DFT results

1. a-InGaO (In:Ga = 1:5), O atom (neighbours Ga at 1.84 Å (which has 4 O), Ga at 1.89 Å (4 O), Ga at 1.95 Å (5 O); 2.71 Å from the defect) at an O vacancy (charge 0; the missing O was bonded to 3 Ga; nearest metals Ga at 1.5 Å, Ga at 1.8 Å, Ga at 2.4 Å, Ga at 2.9 Å and In at 3.6 Å): LAK ΔSCF on r2SCAN geometries (remark: not checked against measurements; a learned potential made the glass) O 1s core-level shift (CLS) from the mean O binding energy in the pristine film 1.03 eV
2. bare monoclinic ZrO2(-111), Si atom (bonded to 2 H and 2 N, and to O of the surface) of intact adsorbed SiH2(NEt2)2, coverage 0.75 per nm²: r2SCAN on r2SCAN+rVV10 geometries initial-state Bader charge of Si (no core hole) 2.96 e, Bader charge of Si with the core hole (hole charge included) 2.57 e, change in adsorbate Bader electron population from the ground state to the core-hole state (overestimates electron transfer) 0.32
3. theta-Al$_2$O$_3$ (C2/m, No. 12), complex of the Al vacancy and interstitial H, charge -1, spin 1/2, on the Al site with 4 O at a mean 1.77 Å, about Cs symmetry, nucleus: H with 1 O at 0.97 Å, part of the defect, 6.23 Å from the atom with the most spin: DD-PBE0 on HSE06 geometries ¹H isotropic hyperfine coupling constant 0.00 MHz, T(¹H) (A∥ = A$_{iso}$ + 2T) 0.29 MHz, N↑ − N↓ in the atom's Voronoi cell 0.000 electrons
4. bare MgO(100), ordered monolayer of the sulfonic acid C8H18O3S (R-SO3H → RSO3* + H*, R = octyl, H* on a surface anion), 3.79 molecules per nm², 1 per cell: optB88-vdW on rev-vdW-DF2 geometries (remark: this kind of calculation missed its lab check; such changes were mostly too negative) coating-induced vacuum level shift without band bending 0.82 eV